Calculated properties

When Au1 Ba1 Sn3 (space group #107) is calculated with r2SCAN+SOC, the density of states within about 0.4 eV of the Fermi energy is 0.287 states/eV per atom.
We ran r²SCAN on Br4 Cs5 H1 (space group #139) and found that its mh* (harmonic average over directions) is 2.113 m_0.
When the neutral V_Hf defect (site 2 of 2) in Hf1 O4 Sn1 (space group #47) (24-atom cell) is calculated with DD-RSH-CAM (remark: doubtful), the calculated largest energy gap near the Fermi level is 2.530 eV.
When the Pb_Mo defect in B2 Mo0.5W0.5 (space group #221) (12.5% Pb) is calculated with MS0, the density of states within about 0.4 eV of the Fermi energy is 0.510 states/eV per atom.
We ran r²SCAN on the (010) face of I2 O4 Pb3 Te1 (space group #38) (11.4 Å film) and found that its ionization potential (IP) is 6.62 eV.
When Ir1 O4 Sc1 (space group #14) is calculated with MS-PBEl (remark: doubtful: it includes the strain energy of another functional's geometry), the enthalpy of formation is -1.74 eV/atom.
When the (010) face of Au2 La2 Ni1 (space group #12) (4.0 Å film) is calculated with AM05 (remark: doubtful: it includes the strain energy of another functional's geometry), the specific surface energy is 1.29 J/m^2.
When the (10-10) surface of Mg3Y3PtSi2 (space group P-62m) (12.4 Å film) is calculated with HISS+SOC (remark: doubtful: it includes the strain energy of another functional's geometry), the specific surface energy is 1.39 J/m^2.
We ran r2SCAN+rVV10 on the neutral V_In defect (site 2 of 3) in As3 In6 P2 Sb1 (space group #115) (24-atom cell, from the pure elements) and found that its defect formation energy is 2.60 eV.
When the (100) surface of Pt7Ag5 (space group P2/m) (5.9 Å film) is calculated with PET-OMAD-S (machine-learned potential), the specific surface energy is 1.82 J/m^2.
We ran r2SCAN-L on Sr3PtAlIn2Sn2 (space group Amm2) and found that its density of states within about 0.4 eV of the Fermi energy is 0.446 states/eV per atom and its excess enthalpy over a mechanical mixture of P-62m Sr3PtIn3Sn2 and P-62m Sr3PtAl3Sn2 is 2.723 meV/atom.
We ran PBEsol on Mg5Pt2 (space group C2/c) and found that its mean atomic volume is 18.8 Å³ per atom.
We ran r2SCAN+rVV10 on the (10-10) face of F6 Ni1 Pd1 (space group #148) (4.3 Å film) and found that its electron work function is 8.34 eV.
When the (010) surface of Ca3PdCu (space group P21/m) (8.3 Å film) is calculated with HSE06, the calculated band gap Eg is 0.00 eV.
When the (100) face of Fe3 Ni2 (space group #53) (8.0 Å film) is calculated with LDA, the density of states within about 0.2 eV of the Fermi energy is 1.233 states/eV per atom, the degree of spin polarisation around EF is -38.55 % and the highest spin magnetic moment among all atomic sites is 2.593 μ_B.
We ran PBEsol on Co5 Pd1 Pt2 (space group #139) and found that its density of states within about 0.4 eV of the Fermi energy is 1.159 states/eV per atom, its degree of spin polarisation around EF is -59.69 % and its highest spin magnetic moment among all atomic sites is 1.843 μ_B.
When Ti6NiAl2 (space group P-62m) is calculated with PBEsol, the density of states within about 0.4 eV of the Fermi energy is 1.114 states/eV per atom.
We ran HSE06 on Ag3 Mg2 Sc2 Zn1 (space group #115) and found that its C33 is 96.79 GPa, its C44 is 51.61 GPa and its Voigt-Reuss-Hill Poisson ratio ν_VRH is 0.307.
We ran r2SCAN+D3(BJ) on the (001) face of B3 Nb1 Sc1 (space group #63) (9.3 Å film) and found that its electron work function is 3.79 eV.
We ran LDA on Al1 Ba1 Ga1 O7 Sb2 (space group #146) and found that its calculated band gap Eg is 3.31 eV.
We ran HSE06 on Ge1 Mg6 Si3 Y4 (space group #1) (remark: doubtful: it includes the strain energy of another functional's geometry) and found that its enthalpy of formation is -0.51 eV/atom.
When the neutral V_Se defect (site 3 of 3) in Hf1 Se6 Sn2 (space group #164) (36-atom cell, from the pure elements) is calculated with HSE06+D3(BJ) (remark: doubtful: it includes the strain energy of another functional's geometry), the defect formation energy is 1.82 eV.
When the Bi_Hg defect in Hg1 K2 Se4 Sn1 (space group #121) (1 in 4) is calculated with HSE06 (remark: doubtful: a missing or small moment may come from starting with too little spin, or none), the substitution energy E_sub is 1.38 eV.
We ran SevenNet-l3i5 (machine-learned potential) on the neutral V_Si defect (next to 3 Co and 1 Ni) in Co1 Hf1 Ni1 Si3 (space group #160) (24-atom cell, from the pure elements) and found that its defect formation energy is 1.68 eV.
When Ag1 Al1 (space group #156) is calculated with WC, the density of states within about 0.4 eV of the Fermi energy is 0.291 states/eV per atom.
When the neutral Se_S defect in Pt2 S2 Se4 Ti1 (space group #164) (36-atom cell, from the pure elements) is calculated with r2SCAN+D3(BJ), the defect formation energy is 0.30 eV.
When Ge1 Ni6 Ti1 (space group #123) is calculated with LDA, the density of states within about 0.4 eV of the Fermi energy is 0.601 states/eV per atom.
When Cl substituting for Br in Ca3Cu2O4Br2 (space group I4/mmm) (25% Cl) is calculated with r2SCAN+rVV10, the density of states within about 0.4 eV of the Fermi energy is 0.143 states/eV per atom.
We ran r²SCAN on the Si_Ge defect in Ge12 Pt4 Sr1 (space group #204) (4.17% Si) and found that its cell length a is 8.671 Å, its doped-site bond distance d_avg, averaged over the 4 nearest neighbours is 2.455 Å and its volume change per atom is -0.390 %.
When a neutral Si-on-Nb antisite in TiSiNbGe3 (space group C2) (36-atom cell, from the pure elements) is calculated with PBEsol, the defect formation energy is 3.85 eV.
When As5 La6 Sb1 (space group #12) is calculated with PET-OMAD-S (machine-learned potential), the Debye temperature ΘD from the average sound velocity is 199.9 K.
When the (110) face of Hf4 Ru5 Y1 (space group #123) (6.9 Å film) is calculated with LDA, the density of states within about 0.2 eV of the Fermi energy is 0.936 states/eV per atom.